Relaxed structures from a DFT study of these cases:
- an N vacancy with added 2 F near the interface of Si3N4 on the polar faces of GaN
- an N vacancy near the interface of Si3N4 on the polar faces of GaN

They can include metastable forms and reference structures, such as a clean host or a free molecule. Learned potentials proposed many of the starting structures, and made any amorphous part.

A periodic cell (F2Ga75H21N145Si50, net moment 1 μB), relaxed in r2SCAN:
293
Lattice="11.4786 0 0 -0.4415 11.4701 0 -0.2932 -0.2245 23.9293" pbc="T T T"
H 7.243 10.292 0.019
N 10.162 1.229 0.433
N 0.033 6.631 0.539
N 9.182 4.405 0.681
N 1.684 0.431 0.831
N 6.99 1.964 0.781
N 3.836 2.714 0.834
N 0.761 3.565 0.832
N 6.131 4.98 0.761
N 2.165 8.857 0.826
N 10.537 9.634 0.778
N 4.3 11.09 0.776
N 3.055 5.777 0.853
N 8.302 7.356 0.925
N 5.264 8.08 0.887
N 7.416 10.402 1.007
Ga 8.735 2.495 1.243
Ga 10.134 7.839 1.348
Ga 9.232 10.972 1.312
Ga 6.529 0.274 1.441
Ga 0.401 1.677 1.355
Ga 5.69 3.168 1.4
Ga 10.95 4.876 1.415
Ga 4.748 6.263 1.406
Ga 1.784 7.03 1.363
Ga 0.839 10.183 1.382
Ga 3.368 0.901 1.45
Ga 2.581 4.089 1.461
Ga 7.845 5.561 1.458
Ga 3.914 9.338 1.487
Ga 6.996 8.614 1.561
N 0.353 1.743 3.331
N 8.793 2.501 3.257
N 10.968 4.835 3.333
N 1.69 7.091 3.349
N 10.102 7.847 3.312
N 9.219 10.937 3.292
N 6.53 0.197 3.393
N 3.469 0.947 3.398
N 5.649 3.257 3.357
N 2.567 4.006 3.403
N 7.871 5.55 3.379
N 4.808 6.319 3.376
N 3.905 9.365 3.406
N 0.811 10.124 3.357
N 6.998 8.613 3.466
Ga 1.677 0.451 3.983
Ga 10.089 1.236 3.985
Ga 7.01 1.997 3.951
Ga 3.895 2.734 4.019
Ga 0.8 3.51 3.994
Ga 9.213 4.261 3.965
Ga 6.091 5.027 4.003
Ga 3.02 5.809 3.982
Ga -0.054 6.602 4.012
Ga 8.349 7.336 4.016
Ga 2.118 8.864 4.017
Ga 10.528 9.648 3.974
Ga 7.456 10.432 4
Ga 4.341 11.158 4.048
Ga 5.221 8.083 4.052
N 7.003 1.989 5.923
N 9.223 4.262 5.915
N 6.095 5.026 5.944
N 10.527 9.647 5.942
N 1.682 0.46 5.956
N 10.092 1.22 5.954
N 3.892 2.743 5.97
N 0.805 3.515 5.953
N 3.019 5.81 5.951
N -0.068 6.585 5.966
N 8.335 7.341 5.973
N 5.217 8.097 5.991
N 2.126 8.879 5.969
N 7.454 10.421 5.957
N 4.34 11.161 5.993
Ga 7.873 5.518 6.508
Ga 6.554 0.214 6.591
Ga 3.441 0.966 6.611
Ga 0.377 1.735 6.619
Ga 8.76 2.486 6.576
Ga 5.662 3.238 6.58
Ga 2.572 4.026 6.595
Ga 10.976 4.791 6.588
Ga 4.782 6.3 6.599
Ga 1.711 7.091 6.594
Ga 10.108 7.88 6.594
Ga 6.987 8.641 6.555
Ga 3.887 9.377 6.609
Ga 0.808 10.157 6.62
Ga 9.217 10.913 6.612
N 7.862 5.513 8.439
N 8.752 2.494 8.537
N 5.649 3.226 8.533
N 1.71 7.101 8.544
N 6.985 8.645 8.525
N 6.542 0.199 8.557
N 3.442 0.969 8.568
N 0.387 1.74 8.598
N 2.569 4.028 8.56
N 10.983 4.806 8.555
N 4.79 6.294 8.559
N 10.085 7.907 8.587
N 3.888 9.365 8.554
N 0.817 10.16 8.598
N 9.218 10.913 8.585
Ga 8.295 7.32 8.91
Ga 9.198 4.293 9.106
Ga -0.058 6.614 9.144
Ga 5.221 8.091 9.145
Ga 10.088 1.238 9.191
Ga 6.982 1.982 9.181
Ga 3.881 2.75 9.207
Ga 0.826 3.526 9.242
Ga 6.108 4.995 9.156
Ga 3.007 5.807 9.193
Ga 2.131 8.874 9.227
Ga 7.446 10.421 9.188
Ga 4.315 11.152 9.171
Ga 1.709 0.461 9.282
Ga 10.556 9.704 9.312
F 7.4 6.796 10.611
N 9.173 4.361 11.046
N 10.069 1.272 11.133
N 6.01 4.861 11.127
N 3.001 5.809 11.146
N -0.047 6.675 11.076
N 5.216 8.077 11.093
F 8.771 8.313 11.15
N 4.272 11.116 11.118
N 6.983 1.978 11.161
N 3.842 2.751 11.168
N 0.803 3.568 11.244
N 2.148 8.857 11.195
N 7.418 10.473 11.162
N 1.749 0.502 11.275
N 10.697 9.908 11.374
Ga 6.463 0.196 11.721
Ga 8.772 2.556 11.694
Ga 10.94 4.908 11.656
Ga 4.785 6.25 11.704
Ga 6.896 8.737 11.741
Ga 5.591 3.143 11.798
Ga 7.707 5.339 11.801
Ga 1.719 7.063 11.827
Ga 3.918 9.313 11.762
Ga 3.5 0.989 11.869
Ga 0.35 1.748 11.855
Ga 2.582 4.064 11.927
Ga 10.467 8.107 11.893
Ga 9.149 11.039 11.891
Ga 1.029 10.214 12.043
H 0.199 1.556 13.393
H 3.864 1.152 13.475
N 6.101 -0.029 13.552
N 8.943 2.967 13.55
N 10.822 5.206 13.598
N 8.136 5.795 13.582
N 5.036 6.086 13.599
N 7.004 8.249 13.552
N 10.053 7.83 13.683
N 2.945 4.279 13.805
N 1.424 7.143 13.754
N 4.082 8.676 13.757
N 5.56 3.119 13.871
N 9.022 0.014 13.953
H 0.012 4.527 13.998
N 1.62 9.837 13.984
H 6.538 3.348 14.086
Si 9.189 4.579 14.085
Si 8.435 7.436 14.128
H 4.298 9.61 14.141
Si 5.505 7.592 14.195
Si -0.174 6.82 14.312
Si 4.555 4.637 14.357
H 0.447 2.655 14.46
Si 2.412 8.348 14.5
H 9.324 10.988 14.496
Si 5.539 1.304 14.558
Si 6.956 11.196 14.632
Si 8.818 1.728 14.72
N 0.551 3.396 15.161
N 7.23 1.386 15.269
Si 2.177 3.897 15.276
Si 0.908 10.6 15.267
N 1.516 0.808 15.509
N 9.209 4.343 15.749
N 10.678 10.636 15.68
N 3.37 2.726 15.849
N 8.479 7.85 15.841
N 4.642 0.433 15.912
N 10.087 1.839 15.914
N 5.71 7.642 15.901
N 6.595 10.166 15.921
N -0.372 6.774 16.041
N 4.714 4.823 16.085
Si 10.615 3.457 16.183
N 2.816 8.032 16.182
Si -0.111 0.8 16.283
Si 3.015 1.167 16.289
H 9.054 5.126 16.371
N 1.958 5.246 16.406
Si 7.051 8.584 16.443
Si 9.811 7.579 16.904
Si 4.391 7.916 16.908
N 1.299 10.025 16.907
Si 5.273 10.853 16.923
Si 4.543 3.33 16.981
H 6.419 2.042 17.051
Si 3.457 5.385 17.206
Si 0.511 5.735 17.178
Si -0.357 10.194 17.305
N 4.262 9.562 17.539
N 11.074 4.2 17.623
Si 2.521 9.158 17.613
N 5.699 2.345 17.714
H 6.816 6.036 17.835
N 2.587 1.347 17.933
N 10.308 8.909 17.941
N -0.147 0.312 18.003
N 9.399 6.428 18.09
N 4.081 6.685 18.103
N 6.86 0.11 18.169
N 3.503 3.992 18.197
N 7.098 8.757 18.152
H 2.047 0.606 18.352
N 0.61 6.738 18.601
H 8.736 2.131 18.664
Si 7.928 5.982 18.798
Si 2.674 2.726 18.939
Si 7.378 10.352 18.882
Si 5.918 1.266 19.149
N 9.642 2.196 19.123
Si 10.061 3.875 19.063
N 8.357 4.417 19.335
N 2.114 8.84 19.341
Si 10.364 0.678 19.424
Si 10.569 6.503 19.38
N 8.983 10.663 19.503
Si 10.114 9.288 19.648
Si 6.507 8.117 19.723
Si 4.286 6.267 19.831
N 4.979 -0.073 19.946
N 1.299 3.022 19.963
Si 1.612 7.26 19.954
N 3.817 2.292 20.119
N 10.929 4.968 20.08
N 5.433 4.891 20.164
N 7.502 6.852 20.248
N 2.574 5.852 20.274
N 9.901 7.764 20.32
N 4.9 7.915 20.274
N 6.643 9.747 20.315
N 6.404 2.464 20.365
Si 7.119 4.028 20.439
N 2.145 0.313 20.506
Si 1.127 4.645 20.618
N -0.023 9.882 20.596
Si 1.722 10.058 20.586
Si 3.779 0.732 20.795
Si 4.9 3.359 20.756
Si 4.784 9.731 20.804
N 10.992 0.928 21.132
Si 1.132 1.591 21.054
H -0.383 10.696 21.112
Si 8.697 7.365 21.475
H 0.17 8.228 21.525
N 0.709 7.362 21.564
N 3.141 9.872 21.675
Si 7.262 10.092 21.917
N 8.364 0.282 22.139
N 7.365 4.296 22.172
N 0.776 4.825 22.323
N 8.206 8.742 22.317
N 4.518 3.632 22.411
N 9.549 6.021 22.361
N 5.531 10.144 22.401
H 7.565 0.82 22.5
N 4.081 0.935 22.469
Si 9.805 1.253 22.501
N 1.677 2.297 22.533
N 10.122 3.03 22.513
H 5.497 6.115 22.557
Si -0.16 6.234 22.654
Si 8.97 4.391 22.837
Si 5.788 4.719 22.943
Si 3.428 2.401 23.045
Si 0.381 3.347 23.043
Si 4.053 10.824 22.96
H 1.929 8.63 23.733
H 10.175 9.393 23.685
H 7.952 7.287 23.844
H 5.013 7.912 23.797

A periodic cell (F2Ga75H21N145Si50, charge +1), relaxed in r2SCAN:
293
Lattice="11.4786 0 0 -0.4415 11.4701 0 -0.2932 -0.2245 23.9293" pbc="T T T"
H 7.247 10.295 0.027
N 10.163 1.233 0.448
N 0.036 6.632 0.547
N 9.187 4.405 0.692
N 1.689 0.435 0.843
N 6.997 1.968 0.8
N 3.844 2.714 0.841
N 0.766 3.568 0.84
N 6.137 4.982 0.767
N 2.172 8.86 0.827
N 10.541 9.636 0.784
N 4.307 11.09 0.782
N 3.063 5.779 0.869
N 8.308 7.357 0.935
N 5.272 8.081 0.897
N 7.42 10.404 1.015
Ga 8.742 2.501 1.247
Ga 10.138 7.841 1.346
Ga 9.235 10.975 1.312
Ga 6.532 0.275 1.441
Ga 3.378 0.902 1.449
Ga 0.407 1.682 1.355
Ga 5.695 3.173 1.404
Ga 10.955 4.878 1.416
Ga 4.759 6.264 1.407
Ga 1.788 7.033 1.357
Ga 0.845 10.184 1.378
Ga 2.588 4.087 1.459
Ga 7.849 5.562 1.461
Ga 3.921 9.34 1.488
Ga 7.003 8.616 1.564
N 0.36 1.747 3.335
N 8.799 2.509 3.269
N 10.971 4.838 3.34
N 1.697 7.096 3.348
N 10.107 7.852 3.317
N 9.223 10.943 3.296
N 6.538 0.202 3.4
N 3.479 0.951 3.402
N 5.66 3.265 3.368
N 2.575 4.007 3.405
N 7.879 5.555 3.389
N 4.821 6.323 3.384
N 3.914 9.368 3.411
N 0.818 10.127 3.357
N 7.007 8.617 3.474
Ga 1.686 0.456 3.976
Ga 10.096 1.243 3.983
Ga 7.017 2 3.953
Ga 3.906 2.738 4.016
Ga 0.808 3.514 3.988
Ga 9.216 4.268 3.973
Ga 6.102 5.032 4.012
Ga 3.029 5.813 3.969
Ga -0.044 6.607 4.004
Ga 8.355 7.339 4.017
Ga 2.125 8.868 4.012
Ga 10.535 9.655 3.965
Ga 7.46 10.437 3.998
Ga 4.349 11.162 4.048
Ga 5.229 8.088 4.052
N 10.097 1.231 5.949
N 7.014 1.994 5.932
N 0.813 3.521 5.948
N 9.219 4.276 5.934
N 3.028 5.817 5.94
N 10.531 9.659 5.933
N 1.692 0.466 5.952
N 3.908 2.749 5.969
N 6.114 5.037 5.964
N -0.058 6.591 5.959
N 8.344 7.35 5.985
N 5.227 8.105 5.995
N 2.133 8.884 5.965
N 7.458 10.426 5.959
N 4.35 11.166 5.996
Ga 7.882 5.537 6.535
Ga 6.562 0.219 6.597
Ga 3.451 0.973 6.606
Ga 0.383 1.74 6.609
Ga 8.77 2.491 6.585
Ga 5.675 3.243 6.583
Ga 2.586 4.032 6.579
Ga 10.984 4.797 6.576
Ga 4.784 6.307 6.591
Ga 1.722 7.095 6.583
Ga 10.126 7.891 6.571
Ga 6.993 8.651 6.553
Ga 3.892 9.384 6.605
Ga 0.815 10.163 6.608
Ga 9.22 10.926 6.603
N 8.769 2.501 8.547
N 5.675 3.242 8.541
N 2.593 4.036 8.536
N 10.988 4.811 8.531
N 7.879 5.561 8.512
N 4.795 6.302 8.549
N 1.721 7.101 8.532
N 6.998 8.645 8.542
N 3.894 9.368 8.549
N 6.557 0.2 8.566
N 3.456 0.976 8.56
N 0.391 1.745 8.58
N 10.109 7.911 8.561
N 0.813 10.156 8.578
N 9.216 10.925 8.563
Ga 8.333 7.358 8.878
Ga 9.22 4.294 9.123
Ga 6.114 5.016 9.142
Ga -0.041 6.606 9.126
Ga 5.221 8.095 9.135
Ga 10.104 1.232 9.214
Ga 7.001 1.986 9.19
Ga 3.897 2.757 9.203
Ga 0.847 3.537 9.202
Ga 3.015 5.808 9.191
Ga 2.131 8.877 9.219
Ga 7.462 10.428 9.206
Ga 4.323 11.154 9.175
Ga 1.712 0.459 9.255
Ga 10.542 9.709 9.276
F 8.304 7.352 11.004
N 9.205 4.356 11.054
N 6.126 4.986 11.101
N 3.021 5.815 11.142
N -0.046 6.646 11.055
N 5.245 8.056 11.078
N 4.288 11.105 11.109
N 1.723 0.465 11.21
N 10.1 1.246 11.156
N 7.009 1.978 11.163
N 3.892 2.771 11.157
N 0.846 3.593 11.164
N 2.133 8.85 11.176
N 7.466 10.416 11.175
N 10.532 9.767 11.262
Ga 6.476 0.193 11.748
Ga 8.805 2.537 11.723
Ga 10.98 4.874 11.661
Ga 4.793 6.258 11.723
Ga 0.395 1.774 11.814
Ga 5.645 3.188 11.79
Ga 7.808 5.406 11.813
Ga 1.721 7.064 11.831
Ga 10.386 8.01 11.83
Ga 6.835 8.773 11.8
Ga 3.9 9.311 11.77
Ga 3.477 0.975 11.855
Ga 2.6 4.06 11.924
Ga 0.942 10.19 12.038
Ga 9.167 11.047 12.048
H 0.373 1.945 13.33
H 3.637 1.104 13.425
F -0.219 11.121 13.479
N 6.042 -0.025 13.561
N 8.958 2.958 13.564
N 10.828 5.191 13.593
N 8.145 5.786 13.616
N 5.047 6.056 13.603
N 10.044 7.82 13.642
N 7.008 8.225 13.565
N 4.111 8.636 13.745
N 2.931 4.268 13.804
N 1.433 7.118 13.751
N 8.946 0.043 13.867
N 5.559 3.109 13.861
H 0.014 4.519 14.02
N 1.707 9.778 13.953
H 6.53 3.347 14.101
Si 9.194 4.559 14.108
H 4.315 9.575 14.129
Si 8.441 7.428 14.15
Si 5.51 7.559 14.216
Si -0.166 6.804 14.301
Si 4.542 4.612 14.362
H 0.429 2.69 14.472
Si 2.436 8.322 14.512
Si 5.603 1.304 14.615
Si 6.971 11.187 14.585
Si 8.843 1.645 14.67
Si 0.755 10.673 14.969
N 0.532 3.414 15.197
N 7.244 1.374 15.291
Si 2.164 3.888 15.287
H 9.752 10.453 15.258
N 1.453 0.801 15.526
N 3.341 2.698 15.849
N 9.2 4.346 15.77
N 8.502 7.883 15.844
N 10.624 10.611 15.76
N 4.64 0.44 15.914
N 10.076 1.82 15.929
N 5.723 7.622 15.916
N 6.592 10.162 15.897
N -0.377 6.772 16.03
N 4.701 4.793 16.084
Si 10.591 3.447 16.203
N 2.833 8.001 16.183
Si 2.984 1.129 16.285
Si -0.107 0.836 16.356
H 9.061 5.137 16.384
N 1.96 5.243 16.413
Si 7.051 8.594 16.443
N 1.303 10.042 16.807
Si 9.823 7.578 16.919
Si 4.398 7.906 16.925
Si 5.279 10.849 16.907
Si 4.52 3.3 16.981
H 6.425 2.049 17.065
Si 3.46 5.373 17.213
Si 0.508 5.725 17.177
Si -0.268 10.169 17.364
N 4.26 9.562 17.52
N 11.063 4.195 17.637
Si 2.506 9.183 17.551
N 5.693 2.34 17.721
H 6.816 6.025 17.841
N 2.583 1.334 17.936
N -0.115 0.299 18.039
N 10.333 8.904 17.957
N 9.397 6.429 18.095
N 4.1 6.666 18.109
N 6.861 0.103 18.166
N 3.494 3.978 18.2
N 7.103 8.758 18.152
H 2.092 0.581 18.39
N 0.606 6.728 18.598
H 8.756 2.116 18.654
Si 7.928 5.974 18.804
Si 2.668 2.715 18.944
Si 7.378 10.351 18.885
Si 5.92 1.256 19.148
N 9.651 2.184 19.132
Si 10.064 3.869 19.079
N 8.361 4.411 19.347
N 2.103 8.852 19.309
Si 10.368 0.668 19.448
Si 10.569 6.498 19.387
N 8.985 10.657 19.511
Si 6.509 8.114 19.723
Si 10.111 9.282 19.661
Si 4.29 6.261 19.835
Si 1.615 7.266 19.935
N 4.981 -0.078 19.951
N 1.295 3.018 19.973
N 3.808 2.288 20.13
N 10.93 4.967 20.094
N 5.436 4.885 20.175
N 2.573 5.854 20.271
N 7.501 6.849 20.252
N 9.899 7.758 20.329
N 4.901 7.914 20.274
N 6.646 9.743 20.319
N 6.403 2.455 20.37
Si 7.119 4.019 20.443
N 2.146 0.309 20.513
Si 1.132 4.648 20.621
N -0.022 9.879 20.599
Si 1.726 10.053 20.575
Si 3.781 0.727 20.8
Si 4.899 3.351 20.758
Si 4.785 9.725 20.804
Si 1.136 1.588 21.064
H -0.379 10.685 21.128
N 10.995 0.923 21.152
Si 8.694 7.361 21.481
H 0.172 8.227 21.523
N 0.712 7.363 21.561
N 3.142 9.865 21.673
Si 7.263 10.086 21.921
N 8.367 0.277 22.15
N 7.369 4.289 22.18
N 0.783 4.827 22.331
N 8.207 8.737 22.329
N 4.524 3.627 22.418
N 9.55 6.02 22.372
N 5.534 10.136 22.407
H 7.562 0.822 22.483
N 4.081 0.929 22.477
Si 9.805 1.253 22.507
N 1.68 2.294 22.545
N 10.125 3.029 22.525
H 5.502 6.116 22.566
Si -0.157 6.235 22.65
Si 8.974 4.39 22.841
Si 5.792 4.717 22.943
Si 3.434 2.399 23.048
Si 0.386 3.349 23.046
Si 4.055 10.818 22.959
H 1.938 8.634 23.734
H 10.173 9.393 23.692
H 5.022 7.915 23.806
H 7.958 7.288 23.853

A periodic cell (F2Ga75H21N145Si50, charge +1), relaxed in r2SCAN:
293
Lattice="11.4786 0 0 -0.4415 11.4701 0 -0.2932 -0.2245 23.9293" pbc="T T T"
H 7.24 10.295 0.025
N 10.162 1.233 0.445
N 0.035 6.63 0.546
N 9.185 4.404 0.689
N 1.691 0.435 0.839
N 6.996 1.968 0.797
N 3.843 2.716 0.839
N 0.765 3.568 0.837
N 6.135 4.983 0.764
N 2.173 8.859 0.822
N 10.542 9.636 0.778
N 4.307 11.094 0.782
N 3.063 5.779 0.864
N 8.306 7.357 0.931
N 5.271 8.082 0.892
N 7.419 10.404 1.012
Ga 8.742 2.5 1.243
Ga 0.407 1.681 1.35
Ga 10.137 7.841 1.341
Ga 9.235 10.974 1.304
Ga 6.531 0.276 1.439
Ga 3.378 0.903 1.447
Ga 5.695 3.174 1.4
Ga 10.954 4.876 1.412
Ga 4.758 6.265 1.404
Ga 1.789 7.033 1.351
Ga 0.846 10.184 1.371
Ga 2.587 4.088 1.456
Ga 7.848 5.562 1.456
Ga 3.922 9.341 1.484
Ga 7.002 8.617 1.559
N 0.362 1.746 3.329
N 8.8 2.507 3.265
N 10.972 4.835 3.335
N 1.7 7.095 3.34
N 10.108 7.849 3.312
N 9.225 10.942 3.29
N 6.538 0.202 3.397
N 3.482 0.951 3.399
N 5.661 3.264 3.365
N 2.577 4.007 3.402
N 7.879 5.553 3.384
N 4.822 6.323 3.381
N 3.916 9.369 3.406
N 0.821 10.126 3.35
N 7.007 8.616 3.469
Ga 7.019 2 3.949
Ga 1.689 0.455 3.968
Ga 10.098 1.242 3.975
Ga 3.907 2.737 4.013
Ga 0.81 3.512 3.983
Ga 9.218 4.267 3.966
Ga 6.103 5.032 4.008
Ga 3.03 5.813 3.966
Ga -0.04 6.604 3.995
Ga 8.354 7.338 4.008
Ga 5.231 8.089 4.049
Ga 2.128 8.866 4.005
Ga 10.537 9.654 3.956
Ga 7.462 10.436 3.991
Ga 4.351 11.162 4.047
N 1.698 0.466 5.943
N 10.102 1.231 5.941
N 7.017 1.991 5.929
N 0.818 3.518 5.942
N 9.222 4.274 5.926
N 3.032 5.816 5.938
N -0.05 6.584 5.947
N 10.536 9.655 5.924
N 3.911 2.748 5.967
N 6.115 5.035 5.96
N 8.342 7.347 5.974
N 5.23 8.105 5.994
N 2.14 8.881 5.956
N 7.46 10.425 5.951
N 4.354 11.164 5.996
Ga 7.885 5.533 6.527
Ga 10.129 7.88 6.548
Ga 6.996 8.65 6.547
Ga 6.567 0.216 6.594
Ga 3.454 0.972 6.604
Ga 0.39 1.737 6.603
Ga 8.774 2.49 6.576
Ga 5.678 3.241 6.579
Ga 2.589 4.032 6.575
Ga 10.989 4.792 6.567
Ga 4.788 6.308 6.588
Ga 1.726 7.096 6.58
Ga 3.894 9.383 6.606
Ga 0.824 10.162 6.594
Ga 9.224 10.925 6.588
N 8.774 2.499 8.537
N 5.679 3.241 8.538
N 2.599 4.036 8.533
N 10.993 4.8 8.523
N 7.882 5.555 8.504
N 4.8 6.305 8.546
N 1.726 7.104 8.53
N 10.113 7.885 8.525
N 7.005 8.646 8.54
N 9.225 10.924 8.545
N 6.567 0.196 8.567
N 3.463 0.974 8.561
N 0.404 1.74 8.574
N 3.895 9.367 8.553
N 0.827 10.157 8.558
Ga 8.337 7.352 8.863
Ga 9.226 4.291 9.116
Ga 6.118 5.017 9.136
Ga -0.035 6.593 9.114
Ga 5.226 8.098 9.135
Ga 10.114 1.233 9.195
Ga 7.007 1.986 9.182
Ga 3.901 2.757 9.199
Ga 0.853 3.531 9.2
Ga 3.019 5.811 9.187
Ga 2.128 8.882 9.231
Ga 10.552 9.679 9.214
Ga 7.48 10.427 9.202
Ga 4.331 11.153 9.172
Ga 1.72 0.452 9.259
N -0.038 6.622 11.041
F 8.297 7.335 10.993
N 10.113 1.26 11.138
N 9.208 4.352 11.05
N 6.128 4.992 11.095
N 3.025 5.821 11.137
N 5.248 8.069 11.079
N 4.308 11.106 11.112
N 1.745 0.46 11.224
N 7.014 1.982 11.156
N 3.898 2.773 11.157
N 0.854 3.584 11.162
N 2.118 8.868 11.196
N 10.533 9.689 11.151
N 7.504 10.424 11.185
Ga 6.502 0.191 11.732
Ga 8.809 2.536 11.711
Ga 10.988 4.861 11.657
Ga 4.796 6.267 11.716
Ga 3.499 0.976 11.845
Ga 0.409 1.763 11.83
Ga 5.652 3.198 11.782
Ga 7.81 5.407 11.807
Ga 1.718 7.069 11.824
Ga 10.372 7.974 11.798
Ga 6.841 8.786 11.801
Ga 3.892 9.315 11.767
Ga 2.602 4.066 11.919
Ga 9.287 11.019 11.965
Ga 0.885 10.203 12.081
F -0.534 11.126 13.151
H 0.43 1.948 13.343
H 3.785 1.133 13.434
N 6.091 -0.012 13.551
N 8.935 2.954 13.56
N 10.822 5.185 13.589
N 8.13 5.78 13.616
N 5.034 6.075 13.598
N 10.024 7.806 13.612
N 6.996 8.232 13.564
N 1.42 7.119 13.741
N 4.082 8.661 13.747
N 5.559 3.131 13.846
N 2.932 4.276 13.799
N 8.973 0.014 13.985
H 0.009 4.517 14.023
N 1.616 9.795 13.998
H 6.528 3.361 14.095
Si 9.19 4.56 14.102
Si 8.428 7.427 14.147
H 4.285 9.593 14.143
Si 5.493 7.577 14.212
Si -0.181 6.811 14.29
Si 4.54 4.628 14.358
H 0.439 2.687 14.473
Si 2.402 8.332 14.509
H 9.284 10.99 14.512
Si 5.54 1.316 14.576
Si 8.803 1.72 14.741
Si 6.931 11.204 14.655
N 0.54 3.412 15.198
Si 0.854 10.584 15.242
N 7.203 1.401 15.291
Si 2.167 3.898 15.283
N 1.481 0.795 15.505
N 10.646 10.608 15.738
N 3.36 2.714 15.838
N 9.205 4.334 15.763
N 8.484 7.868 15.842
N 4.625 0.43 15.905
N 10.074 1.832 15.929
N 5.71 7.633 15.91
N 6.568 10.161 15.925
N -0.383 6.783 16.022
N 4.704 4.81 16.082
Si 10.607 3.448 16.209
N 2.82 8.018 16.183
Si -0.133 0.779 16.297
Si 2.983 1.154 16.28
H 9.045 5.121 16.38
N 1.957 5.253 16.408
Si 7.046 8.587 16.45
Si 9.815 7.592 16.913
Si 4.387 7.909 16.918
N 1.301 10.027 16.903
Si 5.255 10.85 16.931
Si 4.528 3.315 16.981
H 6.412 2.04 17.06
Si 3.454 5.38 17.211
Si 0.504 5.737 17.173
Si -0.341 10.192 17.341
N 4.255 9.555 17.545
N 11.066 4.206 17.638
Si 2.514 9.157 17.611
N 5.686 2.338 17.719
H 6.814 6.035 17.841
N 2.577 1.344 17.93
N -0.138 0.316 18.031
N 10.319 8.903 17.968
N 9.396 6.433 18.089
N 4.086 6.676 18.109
N 6.852 0.105 18.173
N 3.493 3.984 18.196
N 7.099 8.755 18.157
H 2.022 0.61 18.343
N 0.608 6.736 18.599
H 8.719 2.137 18.718
Si 7.927 5.983 18.8
Si 2.664 2.719 18.941
Si 7.375 10.352 18.888
N 9.64 2.198 19.143
Si 10.06 3.877 19.078
Si 5.912 1.261 19.154
N 8.356 4.419 19.343
N 2.11 8.839 19.345
Si 10.362 0.677 19.438
Si 10.566 6.506 19.381
N 8.979 10.662 19.517
Si 6.505 8.115 19.728
Si 10.11 9.286 19.666
Si 4.283 6.264 19.837
N 4.976 -0.077 19.954
N 1.293 3.019 19.971
Si 1.609 7.259 19.953
N 3.81 2.29 20.123
N 10.927 4.974 20.092
N 5.431 4.89 20.172
N 2.57 5.849 20.276
N 7.499 6.85 20.254
N 9.898 7.759 20.332
N 4.897 7.913 20.279
N 6.64 9.744 20.321
N 6.401 2.462 20.368
Si 7.115 4.028 20.441
N 2.142 0.309 20.514
Si 1.127 4.646 20.62
N -0.026 9.878 20.616
Si 1.72 10.054 20.593
Si 3.775 0.731 20.798
Si 4.896 3.356 20.757
Si 4.781 9.726 20.809
Si 1.131 1.588 21.062
H -0.383 10.694 21.131
N 10.991 0.925 21.15
Si 8.692 7.362 21.481
H 0.172 8.228 21.531
N 0.709 7.361 21.57
N 3.14 9.867 21.685
Si 7.262 10.088 21.921
N 8.364 0.279 22.151
N 7.365 4.293 22.178
N 0.779 4.825 22.33
N 8.202 8.737 22.33
N 4.519 3.631 22.416
N 9.546 6.02 22.373
N 5.533 10.14 22.41
H 7.561 0.821 22.494
N 4.08 0.934 22.475
Si 9.804 1.254 22.502
N 1.678 2.295 22.543
N 10.122 3.03 22.524
H 5.497 6.118 22.565
Si -0.162 6.232 22.651
Si 8.97 4.391 22.839
Si 5.789 4.72 22.941
Si 3.43 2.401 23.046
Si 0.383 3.348 23.044
Si 4.054 10.823 22.96
H 1.942 8.634 23.729
H 10.175 9.392 23.685
H 7.955 7.291 23.85
H 5.021 7.916 23.802
